Within r2SCAN+rVV10, rhombohedral ordered SrSe₀.₇₅S₀.₂₅ (R3̄m) is found to have a density of 4.35 g/cm³, an E_hull (compound itself excluded from the hull) of 4 meV per atom and a cohesive energy Ec of 4.78 eV/atom. cubic Ca₄Ru₆O₁₉ (I23) was studied in DFT (r2SCAN), where its density equals 4.85 g/cm³, its E_hull (compound itself excluded from the hull) equals 80 meV per atom and its cohesive energy Ec equals 5.15 eV/atom. monoclinic SrAlSiN₃ (Cc) was studied in DFT (r2SCAN), where its density equals 4.18 g/cm³, its E_hull (compound itself excluded from the hull) equals 5 meV per atom and its cohesive energy Ec equals 5.54 eV/atom. Experimentally, SrAlSiN3 (orthorhombic, Cmc21) has a density of 4.145 g/cm³ (calculated from X-ray cell). LaPdIn (P-62m) was studied in r2SCAN+rVV10, where its density equals 8.37 g/cm³, its E_hull (compound itself excluded from the hull) equals -48 meV per atom, its cohesive energy Ec equals 4.66 eV/atom and its density of states at the Fermi level equals 0.91 per eV per atom. orthorhombic Ti₃AuN (Cmcm) was studied in DFT (r2SCAN), where its density equals 8.35 g/cm³, its cohesive energy Ec equals 5.55 eV/atom and its density of states at the Fermi level equals 0.701 per eV per atom. Within r2SCAN+rVV10, monoclinic ZnTeO₄ (P2/c) is found to have a density of 6.45 g/cm³, an E_hull (compound itself excluded from the hull) of -24 meV per atom and a cohesive energy Ec of 3.92 eV/atom. tetragonal ordered Mg₀.₅Hg₀.₂₅Cd₀.₂₅Se (I4̄) was studied in r2SCAN+rVV10, where its density equals 5.15 g/cm³, its E_hull (compound itself excluded from the hull) equals 25 meV per atom and its cohesive energy Ec equals 3.02 eV/atom. Within hybrid DFT (HSE06), monoclinic KHoW is found to have a density of 7.38 g/cm³ and an E_hull (compound itself excluded from the hull) of -12 meV per atom. Within DFT (r2SCAN), orthorhombic CdSiAsP (I2₁2₁2₁) is found to have a density of 4.55 g/cm³, an E_hull (compound itself excluded from the hull) of 6 meV per atom and a cohesive energy Ec of 3.24 eV/atom. Within DFT (r2SCAN), tetragonal BaZnSbF (P4/nmm) is found to have a density of 5.89 g/cm³, an E_hull (compound itself excluded from the hull) of -21 meV per atom and a cohesive energy Ec of 3.74 eV/atom. triclinic Li₄Mn₃Fe₃Sb₂O₁₆ (P1) was studied in r2SCAN+U, where its density equals 4.86 g/cm³ and its E_hull (compound itself excluded from the hull) equals 7 meV per atom. orthorhombic SrGa₂Se₂S₂ (Cccm) was studied in r2SCAN+rVV10, where its density equals 4.25 g/cm³, its E_hull (compound itself excluded from the hull) equals 13 meV per atom and its cohesive energy Ec equals 4.07 eV/atom. Within r2SCAN+rVV10, β-dizirconium oxide phosphate is found to have a density of 3.75 g/cm³, an E_hull (compound itself excluded from the hull) of -29 meV per atom and a cohesive energy Ec of 6.56 eV/atom. tetragonal NaNd₅Se₈ (I4̄) was studied in r2SCAN+rVV10, where its density equals 6.46 g/cm³ and its E_hull (compound itself excluded from the hull) equals -2 meV per atom. NaLa5Mg4W4O24 (Cm) was studied in r2SCAN+rVV10, where its density equals 6.71 g/cm³, its E_hull (compound itself excluded from the hull) equals 8 meV per atom and its cohesive energy Ec equals 6.55 eV/atom. Within DFT (r2SCAN), Cu2MnAl Heusler alloy (Fm-3m) is found to have a density of 6.74 g/cm³, an E_hull (compound itself excluded from the hull) of -2 meV per atom, a cohesive energy Ec of 3.88 eV/atom and a density of states at the Fermi level of 0.30 per eV per atom. In the lab, it shows a density of 6.6 g/cm³ (β, ordered Heusler, calculated from X-ray structure). Within DFT (r2SCAN), trigonal Ba₃CdNb₂O₉ (barium cadmium niobate) (P3̄c1) is found to have a density of 6.49 g/cm³, an E_hull (compound itself excluded from the hull) of -40 meV per atom and a cohesive energy Ec of 6.01 eV/atom. monoclinic PbMn₄O₈ (C2/m) was studied in r2SCAN+U, where its density equals 5.02 g/cm³ and its E_hull (compound itself excluded from the hull) equals 47 meV per atom. Within DFT (r2SCAN), triclinic Bi₂O₂(SO₃) (P1) is found to have a density of 7.58 g/cm³, an E_hull (compound itself excluded from the hull) of 102 meV per atom and a cohesive energy Ec of 4.02 eV/atom. Within HSE06+D3, hexagonal GST225 (P3̄m1) is found to have a density of 6.46 g/cm³ and an E_hull (compound itself excluded from the hull) of 20 meV per atom. As measured, it has a density of 6.441 g/cm³ (trigonal, X-ray density). Co4Ni3 (R3) was studied in r2SCAN+rVV10, where its density equals 9.30 g/cm³, its E_hull (compound itself excluded from the hull) equals 27 meV per atom, its cohesive energy Ec equals 4.95 eV/atom and its density of states at the Fermi level equals 0.74 per eV per atom. Within DFT (r2SCAN), orthorhombic Mn₂ScO₅ (Cmcm) is found to have a density of 4.28 g/cm³, an E_hull (compound itself excluded from the hull) of 56 meV per atom, a cohesive energy Ec of 5.64 eV/atom and a density of states at the Fermi level of 0.13 per eV per atom. Within DFT (r2SCAN), monoclinic AgPtO₂ (P2/m) is found to have a density of 10.31 g/cm³, an E_hull (compound itself excluded from the hull) of 40 meV per atom and a cohesive energy Ec of 3.98 eV/atom. Within DFT (r2SCAN), rhombohedral ordered Ba₁.₅Sr₀.₅MgTeO₆ (R3m) is found to have a density of 6.28 g/cm³, an E_hull (compound itself excluded from the hull) of 5 meV per atom and a cohesive energy Ec of 5.02 eV/atom. Within r2SCAN+U, rhombohedral ZnSnF₆ (zinc hexafluorostannate) (R3̄) is found to have a density of 4.66 g/cm³ and an E_hull (compound itself excluded from the hull) of -78 meV per atom. Within DFT (r2SCAN), zinc-blende beryllium polonide (F4̄3m) is found to have a density of 7.08 g/cm³ and an E_hull (compound itself excluded from the hull) of -109 meV per atom. In the lab, BePo (F-43m) shows a density of 7.3 g/cm³ (sphalerite). tetragonal CaPt₃Ge (P4mm) was studied in r2SCAN+rVV10, where its density equals 12.67 g/cm³, its E_hull (compound itself excluded from the hull) equals -4 meV per atom, its cohesive energy Ec equals 5.74 eV/atom and its density of states at the Fermi level equals 0.24 per eV per atom. Within r2SCAN+rVV10, RbInTe2 (I4/mcm) is found to have a density of 5.24 g/cm³, an E_hull (compound itself excluded from the hull) of -81 meV per atom and a cohesive energy Ec of 3.00 eV/atom. hexagonal indium manganite (P6₃cm) was studied in r2SCAN+U, where its density equals 6.25 g/cm³ and its E_hull (compound itself excluded from the hull) equals 0 meV per atom. Within DFT (r2SCAN), orthorhombic YFe₅B₂ (Immm) is found to have a density of 6.87 g/cm³, an E_hull (compound itself excluded from the hull) of 27 meV per atom, a cohesive energy Ec of 5.19 eV/atom and a density of states at the Fermi level of 0.37 per eV per atom. Within r2SCAN+rVV10, rhombohedral ordered MgSe₀.₇₅S₀.₂₅ (R3m) is found to have a density of 3.03 g/cm³, an E_hull (compound itself excluded from the hull) of 39 meV per atom and a cohesive energy Ec of 3.80 eV/atom. Within r2SCAN+rVV10, BaCuTeF (P4/nmm) is found to have a density of 6.40 g/cm³, an E_hull (compound itself excluded from the hull) of -13 meV per atom and a cohesive energy Ec of 4.60 eV/atom.